DFT results

With r2SCAN and r2SCAN+rVV10, we obtain for CdCl2-type CdBr2 [R-3m] a highest infrared-active longitudinal optical mode frequency of 183 cm^-1.
With HSE06, we obtain for the magnesium beryllium telluride MgBeTe2 [Pmn2_1] a clamped-ion dielectric permittivity ε(∞) of 5.89, a RI of 2.43, a double refraction of 0.007, a reflectance in the transparent region below the gap of 0.174 and an electronic contribution to the polarizability of 16.3 Å³ per formula unit.
With r2SCAN and r2SCAN+rVV10, we obtain for Ca2ZnSbAs [P2_1/m] a highest infrared-active longitudinal optical mode frequency of 290 cm^-1.
Calculations on CdAlAsSe [R3m] with r2SCAN+rVV10 (remark: without LO-TO splitting) yield a highest optical phonon frequency at Γ of 347 cm^-1.